When aqueous [Fe(C3H2O4)2(H2O)2]²⁻ (octahedral, quintet, ligand bound by 4 carboxyl O; ligand, in any protonation state: malonate) is calculated with B3LYP-D4/C-PCM with no outer waters, the O-H bond distance (most positive H) is 0.970 Å, the zero-point vibrational energy is 407.7 kJ/mol and the CN(Fe) is 6. We ran B3LYP-D4/C-PCM with no outer waters on [Co(C9H6NO)(H2O)4]⁺ in aqueous solution (octahedral, quartet, ligand bound by 1 phenolic O and 1 ring N; ligand, in any protonation state: 8-hydroxyquinolinate) and found that its O-H bond distance (most positive H) is 0.971 Å, its zero-point vibrational energy is 597.3 kJ/mol and its CN(Co) is 6. We ran B3LYP-D4/C-PCM with no outer waters on aqueous [Sc(C2O4)2(H2O)3]⁻ (pentagonal bipyramidal, singlet, ligand bound by 4 carboxyl O; ligand, in any protonation state: oxalate) and found that its O-H bond distance (most positive H) is 0.971 Å, its zero-point vibrational energy is 328.9 kJ/mol and its CN(Sc) is 7. We ran B3LYP-D4/C-PCM with no outer waters on [Ge(C9H6NO)(OH)4]⁻(aq) (octahedral, singlet, ligand bound by 1 phenolic O and 1 ring N; ligand, in any protonation state: 8-hydroxyquinolinate) and found that its O-H bond distance (most positive H) is 0.967 Å, its zero-point vibrational energy is 483.1 kJ/mol and its CN(Ge) is 6. When aqueous [Bi(C6H6O7)(H2O)5]⁺ (distorted dodecahedral, singlet, ligand bound by 1 alcohol OH and 2 carboxyl O, protonated at carboxyl O and coordinated alcohol O; ligand, in any protonation state: citrate) is calculated with B3LYP-D4/C-PCM with no outer waters, the O-H bond distance (most positive H) is 0.978 Å, the zero-point vibrational energy is 654.9 kJ/mol and the CN(Bi) is 8. We ran B3LYP-D4/C-PCM with no outer waters on [Ce(HPO4)(H2PO4)(H2O)4] (solvent: water) (distorted pentagonal bipyramidal, doublet, ligand bound by 3 phosphoryl O, protonated at phosphoryl O ×3; ligand, in any protonation state: phosphate) and found that its O-H bond distance (most positive H) is 0.971 Å, its zero-point vibrational energy is 419.6 kJ/mol and its CN(Ce) is 7. We ran B3LYP-D4/C-PCM with no outer waters on aqueous [Cd(C2H5O7P2)(H2O)4]⁻ (octahedral, singlet, ligand bound by 2 phosphoryl O, protonated at alcohol O and phosphoryl O; ligand, in any protonation state: 1-hydroxyethane-1,1-diphosphonate) and found that its O-H bond distance (most positive H) is 0.971 Å, its zero-point vibrational energy is 506.7 kJ/mol and its CN(Cd) is 6. We ran B3LYP-D4/C-PCM with no outer waters on aqueous [CoBr(H2O)5]²⁺ (octahedral, singlet) (remark: a species may have a lower form) and found that its O-H bond distance (most positive H) is 0.976 Å, its zero-point vibrational energy is 344.3 kJ/mol and its CN(Co) is 6. We ran B3LYP-D4/C-PCM with no outer waters on [Co(C2H8N2)2(H2O)2]³⁺ dissolved in water (octahedral, singlet, ligand bound by 4 amine N; ligand, in any protonation state: ethylenediamine) and found that its O-H bond distance (most positive H) is 0.974 Å, its zero-point vibrational energy is 760.5 kJ/mol and its CN(Co) is 6. When aqueous [Cu(NH3)3(H2O)3]³⁺ (octahedral, singlet) is calculated with B3LYP-D4/C-PCM with no outer waters, the O-H bond distance (most positive H) is 0.976 Å, the zero-point vibrational energy is 506.4 kJ/mol and the CN(Cu) is 6. When aqueous [SiO2(C9H6NO)(OH)]²⁻ (tetrahedral, singlet, ligand bound by 1 phenolic O; ligand, in any protonation state: 8-hydroxyquinolinate) is calculated with B3LYP-D4/C-PCM with no outer waters, the O-H bond distance (most positive H) is 0.968 Å, the zero-point vibrational energy is 395.8 kJ/mol and the CN(Si) is 4. We ran B3LYP-D4/C-PCM with no outer waters on aqueous [Te(C2HO4)(OH)3] (seesaw, singlet, ligand bound by 1 carboxyl O, protonated at carboxyl O; ligand, in any protonation state: oxalate) and found that its O-H bond distance (most positive H) is 0.981 Å, its zero-point vibrational energy is 203.2 kJ/mol and its CN(Te) is 4.